low-density a-SiO2, one H2 molecule, lowest-energy interstitial site of one cell, centre 3.11 Å from the nearest pristine host atom, shortest contact with the host H···O 2.87 Å, static configuration by r²SCAN+rVV10 (remark: the glass is a bond-switching model) → highest harmonic frequency of the guest (host atoms fixed) 4370 cm⁻¹, 2nd highest harmonic normal-mode frequency of the gas species with the glass network fixed 250 cm⁻¹, 3rd highest harmonic frequency from the guest-only partial Hessian 190 cm⁻¹, 4th highest harmonic frequency of the guest (host atoms fixed) 170 cm⁻¹
Sn in place of one Rh atom 4.0 Å below the Rh(110) surface by rev-vdW-DF2 (remark: this method missed its lab check on pure metals) → E_f(Sn_Rh) with μ_Sn from solid α-Sn and μ_Rh from solid Rh -0.60 eV
amorphous In-Zn-O with In:Zn = 1:2, In atom (bonded to 6 O; 3.66 Å from the defect) at an O vacancy holding one H (charge +1; as H on metal; the missing O was bonded to 2 In and 2 Zn; nearest metals Zn at 1.9 Å, In at 2.1 Å, In at 2.3 Å, Zn at 2.9 Å and Zn at 3.5 Å) by HSE06 on r²SCAN geometries (remark: such values missed their lab check, which had only other elements; a learned potential made the glass) → quadrupole coupling constant C_Q of ¹¹⁵In 294 MHz
a-InGaZnO4 cooled at a rate of 270 × 10¹² K/s, O atom (bonded to 1 In, 1 Ga and 2 Zn; 2.62 Å from the defect) at an O vacancy holding one H (charge +1; as H on metal; the missing O was bonded to 1 In and 2 Zn; nearest metals Zn at 1.8 Å, In at 2.2 Å, Zn at 2.3 Å, In at 2.8 Å and Ga at 3.1 Å) by DFT (r2SCAN) (remark: not checked against measurements; a learned potential made the glass; includes a lasting rearrangement of the glass; without the cell's charged background, about 0.2 eV higher per unit of positive charge; with the core hole its sign may differ) → O 1s binding energy shift in the initial-state approximation, relative to the O mean in the pristine film 0.23 eV, initial-state O 1s core-level binding energy shift relative to the same atom in the defect-free structure -0.13 eV
Ru atom inserted into amorphous Ta2N, relaxation started from the biggest holes in the network, averaged over sites by DFT (r2SCAN) (remark: a learned potential made the glass) → Bader charge of Ru at its equilibrium site -1.00 e, Bader volume of Ru at its equilibrium site 18.5 Å³, on-site magnetic moment of ruthenium in its relaxed configuration 0.0 μ_B, nearest-neighbour distance from Ru at its equilibrium position 2.24 Å
hexagonal boron nitride, interstitial F (F_i) by r²SCAN+rVV10 with HSE06 band edges + a polaron self-interaction correction (remark: a lower state may be missing; the host's gap may be too narrow) → E(1−/0) - E_VBM 1.42 eV, E_CBM - E(1−/0) 4.09 eV
the first transition state in the aqueous cleavage of the Si-Si bond of Si(OH)3-SiH3 (a cluster model of silicon) by HF with acetic acid, 3 further explicit waters, etchant at 1 mol/L, its parts already together, associative path; at this point: Si-F forms by B3LYP-D4/C-PCM → Si-Si bond distance (bond to the leaving group) 2.330 Å, imaginary-mode frequency ν_i (magnitude) 118 cm⁻¹, r(Si–F, forming) 2.323 Å, angle between the forming bond and the leaving-group bond 75 °
adsorbate-free Ru (0001) facet, surface Ru atom (bonded to 9 Ru, and to Cl and Mo of the adsorbate; 0.1 Å above the adsorbate-free surface's top heavy atom; one of 2 alike) beside intact adsorbed MoCl5, areal coverage of 0.99 per square nanometer by r²SCAN+rVV10 → d_min(Ru–Ru) 2.63 Å, length of the longest ruthenium–ruthenium bond 2.77 Å, d(Ru–Cl_ads) 2.39 Å, d(Ru–Mo_ads) 2.90 Å
gas-phase reaction Mn(iPr-amd)2 + NH3 → Mn(NH2)(iPr-amd) + HiPr-amd, iPr-amd: N,N'-diisopropylacetamidinato by ωB97M-V//PBE0-D3(BJ) (remark: not checked against measurements; the saddle lies below the separated products; the reactants first form a complex; the barrier from the reactants' complex may be much higher) → single-step enthalpy barrier at 298 K from separated reactants -11.0 kJ/mol, Gibbs free energy of activation at 298 K and 1 bar (one step, relative to separated reactants) 40 kJ/mol, Gibbs free energy of activation at 500 K and 1 bar (one step, relative to separated reactants) 75 kJ/mol, Gibbs free energy of activation at 700 K and 1 bar (one step, relative to separated reactants) 108 kJ/mol
amorphous HfO2 film surface with an areal OH density of 6.7/nm², reaction O-[C4H12NSi]* + HfCp(NMe2)3 → O-Hf(C5H5)(NMe2)2* + [C4H12NSi]NMe2 (HfCp(NMe2)3 = (cyclopentadienyl)tris(dimethylamido)hafnium) at a full inhibitor layer of bis(dimethylamino)dimethylsilane (bound by SiMe2(NMe2)2 + H* → SiC4H12N* + C2H7N; 1.7 per nm²), less one molecule per cell,, in-plane cell area 1.19 nm², pressure of the gas 10 Pa by transition-state theory on rev-vdW-DF2//r²SCAN+rVV10 (remark: not checked against measurements; from a constrained structure, not a true saddle; one patch of a glass that a learned potential made; with estimated vibrations) → log k (base 10, k in s⁻¹) for the surface reaction from the adsorbed state at 250 °C -11.3
Ni(CO)2(PF3) → Ni(CO)2 + PF3 (gas phase) by ωB97M-V//ωB97X-D3(BJ) (remark: not checked against measurements) → dissociation energy at 0 K 1.24 eV
splitting of CH2CCH2* into co-products CH2C* and CH2* on the (111) face of copper by harmonic transition-state theory on RPBE//rev-vdW-DF2 (remark: the reactant is unbound in this method, so this means little) → log10 of the forward rate constant in s⁻¹ at 200 °C -0.2, log10 of the forward rate constant in s⁻¹ at 300 °C 2.1, log10 of the forward rate constant in s⁻¹ at 400 °C 3.8
gas-phase dissociative ionization e⁻ + ZnMe(tBu) → Zn(tBu)⁺ + CH3 + 2 e⁻ by ωB97M-V//ωB97X-D3(BJ) (remark: not checked against measurements) → thermochemical threshold at 0 K 9.59 eV
gaseous RhCl2(NH2)⁻, doublet, anion of: amidodichlororhodium by ωB97X-D3(BJ) → net Hirshfeld charge on the Rh atom 0.19 e, Hirshfeld atomic charge of each Cl -0.50 e, stockholder (Hirshfeld) charge on the amido ligand -0.20 e, Hirshfeld spin on Rh 0.82, Hirshfeld spin density on each chlorine atom 0.00, Hirshfeld spin population of the amido group 0.17
tantalum monophosphide (TaP) in I41md, unsupported (001) film with a thickness of 1.14 nm, made, asymmetric slab of 8 atomic layers, Ta-terminated top surface by PBEsol on rescaled r²SCAN geometries (remark: this method missed its lab check on elements' work functions) → (Φ_top + Φ_bottom)/2 4.92 eV
*CH3CHCH3 → *CH3CCH3 + *H on NiSi2(111) (Si-terminated) by r²SCAN+rVV10//rev-vdW-DF2 (remark: not checked against measurements) → energy change of the surface reaction, each species adsorbed on its own 1.12 eV
gaseous Al(iPr)3, name: triisopropylaluminium by ωB97X-D3(BJ) → center–ligand internuclear distance R(Al–C) 1.967 Å, smallest angle subtended at aluminum by two bonded carbon atoms 119 °, largest carbon–aluminum–carbon bond angle 120 °
amorphous In-Ga-Zn oxide (In:Ga:Zn = 1:3:2), Zn atom (bonded to 4 O; 3.87 Å from the defect) at an O vacancy (charge 0; the missing O was bonded to 2 Ga and 1 Zn; nearest metals Ga at 1.6 Å, Ga at 1.7 Å, Zn at 1.8 Å, Ga at 3.7 Å and Zn at 3.9 Å) by LAK on r²SCAN geometries (remark: such values missed their lab check; a learned potential made the glass) → ⁶⁷Zn NMR quadrupolar coupling parameter C_Q 26.2 MHz
gas-phase reaction CHCCHCCCHCHO → CHCCHCCCHCO + H by ωB97M-V//PBE0-D3(BJ) (remark: not checked against measurements) → ΔH_rxn at 298 K 299.4 kJ/mol
AlN(0001), with three F for every four top Al atoms, Cl atom (bonded to Al of the surface) of reacted AlMe2Cl (split into C2H6Al (on Al and F) and Cl (on Al)), coverage 1.00 per nm² by r²SCAN+rVV10 (remark: the slab has an unscreened polarization field; other products may be lower) → adsorbate–substrate bond distance d(Cl–Al) 2.14 Å, height above the topmost non-hydrogen atom of the adsorbate-free surface 0.4 Å
a 3-layer stack of MoS2 in AbA CaC AbA stacking, sites lettered from the bottom, anions in capitals by r²SCAN+rVV10 (remark: not checked against measurements) → contribution of layer 2 from the bottom to the conduction band minimum 100 %, contribution of layer 3 from the bottom to the conduction band minimum 0.00 %
x = 1.5 composition of a-SiOₓ modeled by Si44O66, reaction Si-Si + HF → Si-F + H-Si of one molecule with one Si-Si bond, at one 2.33 Å bond selected for low transition-state energy, attacked Si coordinated by 2 O and 2 Si, leaving Si by 2 O and 2 Si, its other bonds at 101°, 111° and 122° to the breaking bond by r²SCAN+rVV10 (remark: this method missed its lab check on reaction energies; the glass is a bond-switching model) → Gibbs free energy of reaction at 25 °C with each gas at 1 bar -0.50 eV, Gibbs free energy of reaction at 400 °C with each gas at 1 bar 0.08 eV, Gibbs free energy of reaction at 900 °C with each gas at 1 bar 0.84 eV
the gas-phase reaction W(OMe)6 → WH(OMe)5 + HCHO by ωB97M-V//PBE0-D3(BJ) (remark: not checked against measurements) → heat of reaction at 298 K (ΔH, negative if exothermic) 184.8 kJ/mol, ΔG (298 K, 1 bar) 135 kJ/mol, ΔG (500 K, 1 bar) 100 kJ/mol, ΔG (700 K, 1 bar) 66 kJ/mol
one Sn atom on a free-standing trigonal-prismatic (1H) MoS2 monolayer missing one S atom from its upper face, deposited from above, final relaxed position, 80 atoms in the periodic sheet by HSE06+rVV10 on r²SCAN+rVV10 geometries → E_HOMO − E_vac (atom side) -5.99 eV, LUMO energy relative to the vacuum level on the atom's side -4.84 eV